Simulation summary

fluorinated ($\bar{1}$11)-oriented slab of monoclinic ZrO$_{2}$ with 18.0 × 10¹⁴ fluorine atoms per cm², reaction Zr(acac)3* + F* → Zr vacancy + ZrF(acac)3(g) at a top Zr atom (originally bonded to 6 F; already out on the surface, 6.4 Å from its lattice site), rebuilt surface structure, A$_{cell}$ = 1.33 nm² | HSE06-D3(BJ)//r2SCAN+rVV10 (remark: not checked against measurements; crowded by its periodic images; the surface has many rebuilt forms, and lower ones may exist; the surface is metastable, as it has a lower form) | desorption energy of the etch product: 4.27 eV